compound; symmetry; case; functional; remark; result
ZrGe; Fm-3m, #225; -; SCAN; -; volume per atom 20 Å³/atom
CdBi2SnS6; -; two-dimensional structure; HSE06; doubtful; IP 6.9 eV